| crystal | space group | case | functional | minimum plasma frequency over polarization directions [eV] | reflectivity at 633 nm [%] | −Re(ε)/Im(ε) at a wavelength of 633 nm | L* colour parameter | a* (CIE 1976 L*a*b*) | CIE 1976 colour parameter b* |
|---|---|---|---|---|---|---|---|---|---|
| In4HgNi | Cmmm, #65 | wavelength: 633, thickness: 10 | GGA-PBEsol | 3.21 | 72 | 0.61 | 87 | 1 | 0.00 |